We ran WC on monoclinic KMgBO₃ (space group C2/c) and found that its calculated smallest direct gap is 4.280 eV.
We ran rMS-RPBEl on trigonal BaLaZn₂Ge₂ (space group P3̄m1) (lattice fixed to that of BaLaZn₂Si₂) and found that its density of states within about 0.2 eV of the Fermi level is 0.512 states/eV per atom.
When Y2FeZnC (space group P4/mmm) is calculated with PET-OMat-S (machine-learned potential), the bulk modulus is 102 GPa.
When tetragonal K₂TlVSe₄ (space group I4̄2m) (at 1.5 GPa) is calculated with HSE06, the calculated smallest direct gap is 2.167 eV.
When orthorhombic ordered W₀.₅Mo₀.₅Co (space group Cmmm) is calculated with HSE06 (remark: doubtful), the mean Fermi velocity is 6.304 10⁵ m/s.
When TaMo (space group Amm2) is calculated with r2SCAN, the density of states within about 0.2 eV of the Fermi level is 0.793 states/eV per atom.
When monoclinic ordered Mg₀.₅Zn₀.₅Se₀.₇₅Te₀.₂₅ (space group Pm) is calculated with PET-OMAD-S (machine-learned potential), the bulk modulus is 49 GPa.
We ran PET-OMAD-S+D3(BJ) (machine-learned potential) on monoclinic Al₂S₃ (space group Cc) and found that its volume is 20.1 Å³/atom.